Calculated properties

We ran MACE-MPA-0+D3(BJ) (machine-learned potential) on thortveitite-type Sc2Ge2O7 (space group C2/m) (+0.75% biaxial strain in the (100) plane) (remark: without LO-TO splitting) and found that its highest Γ-point phonon frequency is 938 1/cm. We ran CHGNet 0.3.0 (machine-learned potential) on Hg2 Se3 Zn1 (space group P3m1) (at 4 GPa) (remark: doubtful: it relaxed to a cell whose proportions differ from the given one's by over 8%; without LO-TO splitting) and found that its highest Γ-point phonon frequency is 205 1/cm.